When the etch step (*O)3ZrF + H2O(g) → (*O)2ZrF(OH)···*OH (H2O adding across the Zr-O back bond; Zr in place of the reacting Si atom) on α-cristobalite SiO2(101) with 4.9 single silanols per nm² (1.63 nm² cell) is calculated with HSE06-D3(BJ)//r2SCAN+rVV10 with a ωB97M-V cluster correction (remark: r2SCAN+rVV10 missed its lab check on barriers), the ΔE‡ relative to the adsorbed reactants is 0.93 eV, the transition-state energy relative to the separated reactants is -0.14 eV and the reverse activation energy is 0.20 eV. When the etch step (*Si)SiCl3 → *SiCl + SiCl2(g) (SiCl2 leaving; once the site has reacted with 2 HCl) on Si(111), with one Cl on each top Si atom (1.15 nm² cell) is calculated with r2SCAN+rVV10 (remark: this method missed its lab check on barriers; includes the strain of a crowded layer), the ΔE‡ is 0.43 eV, the barrier for the reverse step, starting from an intermediate is 0.49 eV and the effective barrier including desorption, defined as the largest rise from any state to a later state is 0.48 eV. When the reaction N-H* + AlMe3 → N-AlMe2* + CH4 (first ligand exchange) on β-Si3N4(0001), surface coverage 6.0 NH2 nm⁻² and 6.0 NH nm⁻² (1.50 nm² surface cell) is calculated with r2SCAN+rVV10 (remark: this method missed its lab check on barriers), the forward reaction barrier from the adsorbed state is 1.16 eV, the transition-state energy relative to the separated reactants is -0.32 eV and the reverse barrier from the adsorbed products is 1.19 eV. When the reaction SiH2Cl2(g) → SiHCl2* + H* (dissociative adsorption; SiHCl2 goes to the Si atom and H to the Ge atom) at the two atoms of one dimer (bare Si and bare Ge) on clean Si0.5Ge0.5(001)-2×1, strained to the lattice of Si (−2.0%) (2.36 nm² cell) is calculated with r2SCAN+rVV10 (remark: this method missed its lab check on barriers; one random arrangement of the alloy), the forward reaction barrier from the adsorbed state is 0.47 eV, the transition-state energy relative to the separated reactants is -0.02 eV, the reverse activation energy is 2.01 eV and the overall activation energy, largest rise from any state to a later one is 0.47 eV.